Crystal & Case & Functional & Remark & r(O···H) of the scissile bond in the transition structure [Å] & Imaginary frequency of the transition state (magnitude, rigid slab) [cm⁻¹] & Q_ads^TS (Bader, net) [e] & ΔE_ZPE‡ for the forward reaction [eV] \\
\hline
the reaction H2O* → OH* + H* on Ru(0001) precovered with 1.3 dmpd per nm² & 1.59 nm² cell, dmpd: 2,4-dimethylpentadienyl & rev-vdW-DF2 & - & 1.45 & 1103 & -0.41 & -0.20 \\
HCOOH* decomposition to HCOO* and H* on the (211) face of iridium carrying 1.6 acetylacetonate groups per square nanometer & 1.82 nm² cell, acac: acetylacetonate & rev-vdW-DF2 & the layer has a lower arrangement that the search missed; counts from the reactant's rearranged layer; the top may be too high, as its layer is in a higher form than the reactant's; the search may have missed a lower arrangement of the layer & 1.34 & 630 & -0.24 & -0.18 \\